{"formula": "trigonal Li₁₈Si₅Ge₃", "sg": "P3m1", "xc": "r²SCAN", "remark": "doubtful: it includes the strain energy of another functional's geometry", "enthalpy of mixing ΔH_mix from the P63/mmc end members Li₉Ge₄ and Li₉Si₄ [meV atom⁻¹]": 2.371}